Calculated properties

According to DFT-r2SCAN, an O atom (bonded to 1 In and 2 Ga; 2.96 Å from the defect) at an O vacancy holding two H (charge +2; as one H on metal and a hydroxyl; the missing O was bonded to 1 In, 1 Ga and 1 Zn; nearest metals Ga at 2.0 Å, In at 2.2 Å, Zn at 2.2 Å, Ga at 3.2 Å and Ga at 3.8 Å) in amorphous In-Ga-Zn oxide (In:Ga:Zn = 1:4:1) (remark: not checked against measurements; a learned potential made the glass; without the cell's charged background, about 0.2 eV higher per unit of positive charge; with the core hole its sign may differ) has an initial-state O 1s binding energy relative to the average for oxygen in the defect-free film of 0.07 eV and a change in the atom's initial-state O 1s binding energy on introducing the defect of 0.24 eV.